r²SCAN run on 4H-SiC, substitutional germanium impurity at the silicon site adjacent to a substitutional oxygen impurity at the carbon site, 4H polytype, charge 0, on the Si site with 4 C at 1.89 to 1.90 Å and the C site with 4 Si at 1.89 Å (remark: such values missed their lab check; the frozen core may make Si's shifts 10 to 20% too large) finished: initial-state ΔBE(Si 2p) vs. defect-free crystal (single atom at r = 2.2 Å from defect center) = 0.30 eV, Si 2p binding-energy shift from the defect-free crystal in the initial-state approximation (average of 2 atoms 2.3 Å from the defect center) = 0.51 eV, initial-state ΔBE(Si 2p) vs. defect-free crystal (single atom at r = 3.1 Å from defect center) = 0.00 eV, initial-state ΔBE(Si 2p) vs. defect-free crystal (single atom at r = 3.5 Å from defect center) = -0.11 eV, initial-state ΔBE(Si 2p) vs. defect-free crystal (single atom at r = 4.2 Å from defect center) = 0.06 eV, initial-state ΔBE(Si 2p) vs. defect-free crystal (single atom at r = 4.8 Å from defect center) = 0.19 eV
rev-vdW-DF2 run on an adlayer of CH2CHCHCH2 on Ir(211), 1.09 nm² cell (remark: a forced packing, past saturation) finished: average adsorption energy per adsorbate at a coverage of 4.6 nm⁻² (negative if bound) = -1.58 eV, average adsorption energy per adsorbate at a coverage of 5.5 nm⁻² (negative if bound) = -0.87 eV
PBE0-D3(BJ)//ωB97X-D3(BJ) run on gas-phase reaction e + Al(OAc)2 → Al(OAc) + OAc⁺ + 2e with rearrangement of the cation (remark: not checked against measurements) finished: thermochemical onset at 0 K = 11.68 eV
r2SCAN-D4/SMD//B3LYP-D4 run on the aqueous cleavage of the Si-N bond of Si(NH2)3-NH2 (a cluster model of silicon nitride) by NH2OH (by its O), 3 further explicit waters, etchant at 1 mol/L, associative path (remark: this method missed its lab check; ωB97M-V's Si-N barriers are far below those from measured etch rates) finished: Δ‡G at 25 °C (greatest increase from the reactants or any preceding local minimum) = 51.7 kJ mol⁻¹, log10(k_Eyring/s⁻¹) per bond at 25 °C with 1 mol/L etchant = 3.7